Calculated properties

a free-standing (100) film of 6 cation layers cut from non-polar orthorhombic (Pbcn) Hf0.5Zr0.5O2, indexed on a 4.9 × 5.7 × 5.2 Å cell, Hf and Zr in alternate planes, at +1.5% biaxial strain, bare; HSE06 on r²SCAN+rVV10 geometries (remark: not checked against measurements; the k-mesh can miss a band edge); E_ea relative to the bulk conduction-band edge (mean of both sides): 2.68 eV